First-principles data

| Crystal | Symmetry | System | Functional | Length of lattice vector a [angstrom] | c [angstrom] | ⟨d⟩ from the doped site to its 5 NNs [angstrom] | Relative change in mean atomic volume [%] |
|---|---|---|---|---|---|---|---|
| Nb4N5 | I4/m, no. 87 | O dopant on a N site (5-fold site), 1 of 20 replaced | r²SCAN | 6.883 | 4.287 | 2.269 | 0.266 |